{"formula": "a-Ta2O5 (4.7 OH/nm²)", "case": "(dimethylamino)trimethylsilane adsorbed, slab cell with a surface area of 1.27 nm²", "xc": "r2SCAN+rVV10", "remark": "one patch of a glass that a learned potential made; the slab has a lower form", "d(N_ads–Ta_surf), shortest [Å]": 2.60, "maximum Si-N bond elongation upon adsorption [%]": 5, "Q_Bader(adsorbate) [e]": 0.09}